First-principles data

| Crystal | Space group | Case | Method | Result |
|---|---|---|---|---|
| Cu2ZnAlSe4 | I-42m, tetragonal | gallium at the aluminum position (Ga_Al), 1 in 4 | DFT (PBEsol) | density of states within about 0.4 eV of the Fermi level 0.472 states/eV per atom |
| AuCu2Zn | Pmm2, orthorhombic | - | DFT (PBEsol) | density of states within about 0.2 eV of the Fermi level 0.280 states/eV per atom; mean Fermi velocity 9.902 10⁵ m/s; shear modulus (Hill average) 37.17 GPa; Young's modulus (Hill average) 103.2 GPa; Poisson's ratio (Hill average) 0.388; longitudinal speed of sound in a polycrystal 4.090 km/s |